DFT results

chlorine substituting for oxygen in amorphous InGaZnO<sub>4</sub> with a low density of 5.24 g/cm³ (at an O site originally bonded to Ga at 1.86 Å, Ga at 1.90 Å, Zn at 2.03 Å, Zn at 2.27 Å) was studied in r2SCAN (remark: a learned potential made the glass; not checked against measurements; one site in one model), where its ΔE<sub>rxn</sub> of O vacancy filling (½Cl<sub>2</sub> reference, charge 0 → +1, E<sub>F</sub> = E<sub>C</sub>, negative when favored) equals -2.41 eV and its ΔE<sub>rxn</sub> of O vacancy filling (½Cl<sub>2</sub> reference, charge +2 → +1, E<sub>F</sub> = E<sub>C</sub>, negative when favored) equals -1.73 eV.
substitutional F on the O site in amorphous Ga-Zn-O (Ga:Zn = 1:1) (at an O site originally bonded to Ga at 1.80 Å, Ga at 1.83 Å, Zn at 1.95 Å) was studied in HSE06 (relaxed in HSE06) (remark: a learned potential made the glass; not checked against measurements; one site in one model), where its ΔE<sub>rxn</sub> of O vacancy filling (½F<sub>2</sub> reference, charge 0 → +1, E<sub>F</sub> = E<sub>C</sub>, negative when favored) equals -3.67 eV and its ΔE<sub>rxn</sub> of O vacancy filling (½F<sub>2</sub> reference, charge +2 → +1, E<sub>F</sub> = E<sub>C</sub>, negative when favored) equals -5.09 eV.
Cl_O in amorphous In-Ga-Zn-O (In:Ga:Zn = 2:3:1) (at an O site originally bonded to Ga at 1.83 Å, In at 2.01 Å, In at 2.33 Å) was studied in HSE06 (remark: a learned potential made the glass; not checked against measurements; one site in one model), where its ΔE<sub>rxn</sub> of O vacancy filling (½Cl<sub>2</sub> reference, charge 0 → +1, E<sub>F</sub> = E<sub>C</sub>, negative when favored) equals -0.24 eV and its ΔE<sub>rxn</sub> of O vacancy filling (½Cl<sub>2</sub> reference, charge +2 → +1, E<sub>F</sub> = E<sub>C</sub>, negative when favored) equals -2.14 eV.
substitutional Cl on the O site in amorphous Ga-Zn-O (Ga:Zn = 1:5) (at an O site originally bonded to Zn at 1.82 Å, Zn at 2.05 Å, Zn at 2.12 Å, Zn at 2.18 Å) was studied in r2SCAN (remark: a learned potential made the glass; not checked against measurements; one site in one model), where its ΔE<sub>rxn</sub> of O vacancy filling (½Cl<sub>2</sub> reference, charge 0 → +1, E<sub>F</sub> = E<sub>C</sub>, negative when favored) equals -2.39 eV and its ΔE<sub>rxn</sub> of O vacancy filling (½Cl<sub>2</sub> reference, charge +2 → +1, E<sub>F</sub> = E<sub>C</sub>, negative when favored) equals -2.33 eV.